DFT results

Task: estimate the r²SCAN+rVV10 result for the reaction [C4H9S]* + AlH3(NMe3) → [C4H9S]AlH3* + NMe3 (AlH3(NMe3) = trihydrido(trimethylamine)aluminium) at a full inhibitor layer of butanethiol (bound by BuSH → C4H9S* + ½ H2; 6.1 per nm²) on bare Cu(111) (1.48 nm² cell) (remark: not checked against measurements).
Answer: reaction energy from the separated reactants to the adsorbed products 1.54 eV and ΔE, separated reactants → separated products 1.80 eV

Task: estimate the transition-state theory on optB88-vdW//r²SCAN+rVV10 result for the reaction Ru(tmm)(CO)3 → Ru(tmm)(CO)2* + CO (Ru(tmm)(CO)3 = tricarbonyl(trimethylenemethane)ruthenium) at a full inhibitor layer of ethanol (bound by EtOH + OH* → C2H5O* + H2O; 3.4 per nm²), less one molecule per cell, on amorphous MoO3 with an OH density of 4.1 nm⁻², as a model of native Mo oxide (surface cell area 1.46 nm², p = 10 Pa) (remark: not checked against measurements; from a constrained structure, not a true saddle; one patch of a glass that a learned potential made; with estimated vibrations).
Answer: log10 of the net rate per site in s⁻¹ at 150 °C, ignoring competing reactions -7.4, log10 of the net rate per site in s⁻¹ at 250 °C, ignoring competing reactions -5.9 and log10 of the net rate per site in s⁻¹ at 350 °C, ignoring competing reactions -4.9

Q: What does r²SCAN+rVV10 give for the reaction Si2Cl6 → Si(SiCl3)Cl2* + Cl* at a full inhibitor layer of butanethiol (bound by BuSH → C4H9S* + ½ H2; 6.1 per nm²), less one molecule per cell, on W (110), bare (1.48 nm² supercell) (remark: not checked against measurements; other bonds change too; the reference layer relaxed to a lower form)?
A: The reaction energy from the separated reactants to the adsorbed products is -0.70 eV.

Task: estimate the r²SCAN+rVV10 result for the reaction Ru(tmm)(CO)3 → Ru(tmm)(CO)2* + CO (Ru(tmm)(CO)3 = tricarbonyl(trimethylenemethane)ruthenium) on bare amorphous HfO2 surface (1.19 nm² supercell) (remark: one patch of a glass that a learned potential made).
Answer: Ru–O separation at the saddle point for the bond that forms 2.65 Å, Ru–C separation at the saddle point for the bond that breaks 2.48 Å and lower bound on the magnitude of the imaginary vibrational frequency at the transition state 178 cm⁻¹